{"compound": "B8SbAs5P2", "space_group": "Pm, no. 6", "method": "r²SCAN", "net magnetic moment μ [μ_B/atom]": 0.00}
{"compound": "BaAgAsS3", "space_group": "P21/c, no. 14", "method": "r2SCAN+rVV10", "net magnetic moment μ [μ_B/atom]": 0.00}
{"compound": "Ru3Nb5O16", "space_group": "P1, no. 1", "method": "r²SCAN", "net magnetic moment μ [μ_B/atom]": 0.04}
{"compound": "Sc3V6C8", "space_group": "P-31m", "method": "r²SCAN", "net magnetic moment μ [μ_B/atom]": 0.00}
{"compound": "Ni4Al3Ge", "space_group": "R3, no. 146", "method": "r²SCAN", "net magnetic moment μ [μ_B/atom]": 0.00}
{"compound": "Zn8Ge6IrNbO24", "space_group": "P-1, no. 2", "method": "r2SCANh", "net magnetic moment μ [μ_B/atom]": 0.00}
{"compound": "NaMo2O4F5", "space_group": "Ama2, no. 40", "method": "HSE06+D3", "net magnetic moment μ [μ_B/atom]": 0.00}
{"compound": "InSnO2", "space_group": "R-3m, no. 166", "method": "r²SCAN", "net magnetic moment μ [μ_B/atom]": 0.00}
{"compound": "Ag6Mg3P4S16", "space_group": "Pc", "method": "r2SCAN+rVV10", "net magnetic moment μ [μ_B/atom]": 0.00}
{"compound": "Cs3TiS3", "space_group": "C2/m, no. 12", "method": "r²SCAN", "net magnetic moment μ [μ_B/atom]": 0.00}
{"compound": "SrCa3N2F2", "space_group": "Pmmn, no. 59", "method": "HSE06", "net magnetic moment μ [μ_B/atom]": 0.00}
{"compound": "CsAg2Te2", "space_group": "P-1", "method": "r²SCAN", "net magnetic moment μ [μ_B/atom]": 0.00}
{"compound": "Hf3O3N2", "space_group": "Cmc21, no. 36", "method": "r²SCAN", "net magnetic moment μ [μ_B/atom]": 0.00}
{"compound": "CaNi3O7", "space_group": "R-3, no. 148", "method": "r2SCAN+U+rVV10", "net magnetic moment μ [μ_B/atom]": 0.00}
{"compound": "Fe3Ir5", "space_group": "Cmmm, no. 65", "method": "r²SCAN", "net magnetic moment μ [μ_B/atom]": 0.00}
{"compound": "AlN", "space_group": "R-3, no. 148", "method": "r²SCAN", "net magnetic moment μ [μ_B/atom]": 0.00}
{"compound": "CaLa2ZrO6", "space_group": "Ibca, no. 73", "method": "r²SCAN", "net magnetic moment μ [μ_B/atom]": 0.00}
{"compound": "Li4Zn27TeO32", "space_group": "P-4, no. 81", "method": "r²SCAN", "net magnetic moment μ [μ_B/atom]": 0.00}
{"compound": "ScZrCo2Si2", "space_group": "Pmn21, no. 31", "method": "r²SCAN", "net magnetic moment μ [μ_B/atom]": 0.00}
{"compound": "MgAlBO4", "space_group": "I-4", "method": "r²SCAN", "net magnetic moment μ [μ_B/atom]": 0.00}
{"compound": "Ni2Rh3Hg2Zn3Al", "space_group": "I4mm", "method": "r²SCAN", "net magnetic moment μ [μ_B/atom]": 0.00}
{"compound": "Ba4AsSe3", "space_group": "I4/mmm, no. 139", "method": "r2SCAN+rVV10", "remark": "the magnetic order is undecided", "net magnetic moment μ [μ_B/atom]": 0.00}
{"compound": "NbGa2", "space_group": "Cmmm", "method": "r²SCAN", "net magnetic moment μ [μ_B/atom]": 0.00}
{"compound": "Ti3C2O2", "space_group": "R-3m", "method": "r2SCAN+rVV10", "net magnetic moment μ [μ_B/atom]": 0.00}